Computed values

When the (001) surface of FeAs₄ (iron arsenide) (space group C2/c, no. 15) (20.7 Å film) is calculated with PBEsol (remark: doubtful), the work function Φ is 4.90 eV.
We ran PBE on La₂MnCoSn₂ intermetallic (space group P-4m2, no. 115) and found that its cell parameter a is 4.610 Å, its c lattice constant is 7.102 Å, its crystal density is 6.922 g/cm3, its average nearest-neighbor distance ⟨dNN⟩ is 2.864 Å and its mean bond length at the Co site for 4-fold coordination is 2.727 Å.
We ran PW91 on ScIn₂GaO₆ (scandium indium gallium oxide) (space group R3, no. 146) and found that its energy of mixing ΔE_mix (reference states: ScIn₃O₆ and ScGa₃O₆, both in space group R3) is 14.44 meV per atom.
We ran optB88-vdW on Hf_W in WMoGe₂Si₂ (space group Amm2, no. 38) (25% Hf) and found that its density of states within about 0.4 eV of the Fermi energy is 0.258 states/eV per atom.
When a freestanding sheet of WSeS (space group C2/m, no. 12) (3 layers) is calculated with SevenNet-0+D3(BJ) (machine-learned potential), the cleavage energy is 0.53 J m-2.
When GaAl5As6 (space group Pm) is calculated with SevenNet-l3i5 (machine-learned potential), the V/N is 23.7 Å^3/atom.
When a corundum-type In₂O₃(0001) slab (space group R-3c, no. 167) (4.9 Å film) is calculated with r²SCAN, the surface formation energy is 1.39 J m-2.
When the (100) surface of NbTiO₄ (niobium titanium oxide) (space group Cmmm, no. 65) (6.7 Å film) is calculated with PBE, the surface formation energy is 0.46 J m-2.